DFT results

Compound	Space group	System	Theory	Remark	Result
Si$_5$C	P2/m	As incorporated on the Si sublattice (site 3 of 5), on 1 of 20 sublattice sites	DFT (LDA)	doubtful: it includes the strain energy of another functional's geometry	substitutional energy -0.14 eV
dicalcium cuprate	Immm	P incorporated on the Cu sublattice, on 1 of 5 sublattice sites	DFT (LDA)	-	DOS within ~0.4 eV of E$_F$ 0.126 states/eV per atom